Compound	System	Method	Remark	Result
SnF4 adsorbed on hydroxylated α-Al2O3(0001), with 15.3 bridging OH per nm²	coverage 0.73 per nm², intact	r2SCAN+rVV10	at best metastable, as a reacted form is lower in r2SCAN+rVV10; a bond of the surface opens	net Bader charge on the adsorbate -0.24 e; vacuum level shift on adsorption 1.97 eV
MoOBr$_3$ adsorbed on the Mo(111) surface	-	RPBE//rev-vdW-DF2	the same calculation in rev-vdW-DF2 missed its lab check on binding energies; some starts fell apart, so it may be short-lived	harmonic free energy of adsorption at 10 Pa (200 °C) -2.30 eV; harmonic free energy of adsorption at 10 Pa (300 °C) -2.00 eV; harmonic free energy of adsorption at 10 Pa (400 °C) -1.70 eV